Simulation summary

compound & space group & case & functional & γ$_{surf}$ [J/m2] \\
\hline
Hg$_{8}$Cd$_{3}$RuTe$_{12}$ (mercury cadmium ruthenium telluride) & P1 & (100)-oriented surface & r2SCAN+rVV10 & 0.35 \\
intermetallic ZrTi$_{3}$(10$\bar{1}$0) surface & P6$_{3}$/mmc & - & DFT (PBEsol) & 1.98 \\
Ca2MgCu2 & C2/c & (101) surface & r2SCAN meta-GGA & 0.73 \\
RuRh16Pt7 & Cm & (20-3) surface & r2SCAN meta-GGA & 2.53 \\